DFT results

formula; case; method; remark; C_Q(¹⁷O) [MHz]; EFG tensor asymmetry
amorphous InGaZnO4; "O atom (neighbours Zn at 1.89 Å (which has 4 O), Zn at 1.94 Å (3 O), In at 2.05 Å (4 O), Zn at 2.33 Å (5 O); 3.89 Å from the defect) at an O vacancy holding one H (charge -1; as H on metal; the missing O was bonded to 1 In and 3 Zn; nearest metals In at 1.4 Å, Zn at 2.2 Å, Zn at 2.4 Å, Zn at 3.0 Å and In at 3.2 Å)"; HSE06 on r2SCAN geometries; "such values missed their lab check; a learned potential made the glass; metals trap two of the electrons, and in HSE06 such forms are almost never as stable as charge +1; includes a lasting rearrangement of the glass"; 4.19; 0.86